Computed values

We ran SevenNet-0+D3(BJ) (machine-learned potential) on trigonal Br₂Cl₄Hf₃ (P3m1) and found that its enthalpy of formation is -1.60 eV atom⁻¹. When tetragonal CsOS₂V₂ (P4/mmm) is calculated with PBEsol, the enthalpy of formation is -1.51 eV atom⁻¹. We ran PET-MAD-S 1.6 (machine-learned potential) on monoclinic S₄Sc₄Se (C2/m) and found that its enthalpy of formation is -2.15 eV atom⁻¹. When tetragonal Br₂HIn (I4/mcm) is calculated with LDA (remark: doubtful: it relaxed to a cell whose proportions differ from the given one's by over 8%), the enthalpy of formation is -0.68 eV atom⁻¹. When C4Te6 (P21/c) is calculated with rVV10, the enthalpy of formation is 0.81 eV atom⁻¹. When cubic CaSe₃Si (Pm-3m) is calculated with RPA@r2SCAN, the enthalpy of formation is -0.63 eV atom⁻¹. We ran PBEsol on tetragonal GdGe₂Ni₂ (I4/mmm) and found that its enthalpy of formation is -0.75 eV atom⁻¹. We ran PBEsol on hexagonal BiC₂HgZr₄ (P-6m2) and found that its enthalpy of formation is -0.73 eV atom⁻¹. We ran PET-OMat-S (machine-learned potential) on hexagonal MgPdPrPt (P6₃mc) and found that its enthalpy of formation is -0.88 eV atom⁻¹. We ran PBEsol on hexagonal CNa₄SSr (P-6m2) and found that its enthalpy of formation is 0.10 eV atom⁻¹. We ran PET-OMat-S (machine-learned potential) on tetragonal Ca₅Ga₄Pb (P4/mmm) (remark: doubtful: it relaxed to a cell whose proportions differ from the given one's by over 8%) and found that its enthalpy of formation is -0.44 eV atom⁻¹. We ran rMS-RPBEl on orthorhombic C₅GeSn₂ (Imm2) (remark: doubtful: it includes the strain energy of another functional's geometry) and found that its enthalpy of formation is 1.03 eV atom⁻¹. We ran r²SCAN on tetragonal Cu₃In₄Sn (P4mm) and found that its enthalpy of formation is 0.11 eV atom⁻¹. We ran r2SCAN+rVV10 on monoclinic CrSn₂Te₆ (C2/m) and found that its enthalpy of formation is -0.21 eV atom⁻¹. We ran RPA@r2SCAN on monoclinic Ag₂V (C2/m) and found that its enthalpy of formation is 0.33 eV atom⁻¹. When Ga2Te3 (I41md) is calculated with vdW-DF2, the enthalpy of formation is -0.29 eV atom⁻¹. In the lab, Ga2Te3 (α, F-43m) shows a formation enthalpy of -0.495 eV/atom. When monoclinic C₄Cr₂HfTa (P2/m) is calculated with LDA (remark: not the ground state; doubtful: it includes the strain energy of another functional's geometry), the enthalpy of formation is -0.24 eV atom⁻¹. When Co3Ni3Pt2 (Pmmm) is calculated with PBEsol, the enthalpy of formation is -0.05 eV atom⁻¹. We ran PBEsol on AgInTeSe (Pc) (P1 order with 50% unlike pairs) and found that its enthalpy of formation is -0.28 eV atom⁻¹. We ran HSE06 on MoCr4Zn (F-43m) and found that its enthalpy of formation is 0.86 eV atom⁻¹. We ran revTPSS on AlBNP (P3m1) (remark: doubtful: it includes the strain energy of another functional's geometry) and found that its enthalpy of formation is -0.49 eV atom⁻¹. We ran rVV10 on trigonal Bi₂GeSb₂Se₇ (P-3m1) and found that its enthalpy of formation is -0.31 eV atom⁻¹. We ran vdW-DF-C09 on cubic AsBi₂Mg₆N (Fm-3m) (remark: doubtful: it includes the strain energy of another functional's geometry) and found that its enthalpy of formation is -0.56 eV atom⁻¹. When MgAg4P2 (P42/mnm) is calculated with PBEsol, the enthalpy of formation is -0.05 eV atom⁻¹. When orthorhombic carbon ditelluride (Pnma) is calculated with r2SCAN+rVV10, the enthalpy of formation is 1.14 eV atom⁻¹. When ZrTeS2 (Pm) is calculated with MS-B86bl (remark: doubtful: it includes the strain energy of another functional's geometry), the enthalpy of formation is -0.95 eV atom⁻¹. We ran SevenNet-l3i5 (machine-learned potential) on tetragonal Al₂Cu₂NiPtTi₂ (P-4m2) and found that its enthalpy of formation is -0.61 eV atom⁻¹. When Cd4Sb2Se (I4/mmm) is calculated with BEEF-vdW, the enthalpy of formation is 0.11 eV atom⁻¹. We ran HSE06 on Bi2FeAlO6 (P4/mmm) (remark: doubtful: it includes the strain energy of another functional's geometry) and found that its enthalpy of formation is -1.62 eV atom⁻¹. We ran MACE-MPA-0 (machine-learned potential) on NaBiTa2O6 (Fm-3m) and found that its enthalpy of formation is -2.33 eV atom⁻¹. We ran r²SCAN on orthorhombic B₄C₂Cu₃RhY₂ (C222) and found that its enthalpy of formation is -0.46 eV atom⁻¹. We ran TM on IrRh6In (P4/mmm) (remark: doubtful: it includes the strain energy of another functional's geometry) and found that its enthalpy of formation is -0.12 eV atom⁻¹.